Calculated properties

Crystal & Functional & Remark & Reaction energy (each species adsorbed separately) [eV] \\
\hline
CH3CNHC(a) → CH3CNC(a) + H(a) on the Ru(10-15) facet & RPBE//rev-vdW-DF2 & not checked against measurements & -0.07 \\
NHN(a) → N2(a) + H(a) on the Mo(111) facet & r²SCAN+rVV10//rev-vdW-DF2 & not checked against measurements & -0.68 \\